We ran r²SCAN+rVV10 on the cobalt–silicon anti-site defect pair in CaCoSi (P4/nmm, no. 129) (charge: 0) and found that its energy to exchange two nearby atoms is 2.87 eV. We ran r²SCAN with HSE06 band edges on the F_{O} defect in YBiO3 (Pnma, no. 62) (site 8d at 0.18 0.57 0.66) and found that its unpaired electrons (charge +1) is 0.00, its unpaired electrons (charge 0) is 1 and its unpaired electrons (charge -1) is 0.00. We ran r²SCAN+rVV10 on C7H7LaN2O8 (P-1) and found that its volume is 10.3 Å³/atom. We ran r²SCAN+U on a statistically disordered mixed crystal of GdTi0.375Ga0.625O3 (Pnma, no. 62) and found that its mean nearest neighbour distances (Ti–O) is 2.04 Å and its mean nearest neighbour distances (Ga–O) is 2.00 Å.